First-principles data

According to hybrid DFT (HSE06), Sr2MgZnP2F2 (space group P21/m) (2 + 2 superlattice) has a Mg–neighbour distance averaged over the 4 closest atoms of 2.551 Å and a Zn–neighbour distance averaged over the 4 closest atoms of 2.515 Å.